When the reaction CHCHCHCHCCHC* → CCHCHCHCCHC* + H* on Ru(10-11) is calculated with harmonic transition-state theory on RPBE//rev-vdW-DF2, the log10 of the forward rate constant in s⁻¹ (200 °C) is 11.8, the log10 of the forward rate constant in s⁻¹ (300 °C) is 12.1, the log10 of the forward rate constant in s⁻¹ (400 °C) is 12.3 and the log10 of the backward rate constant in s⁻¹ (300 °C, per site at unit coverages) is 5.3.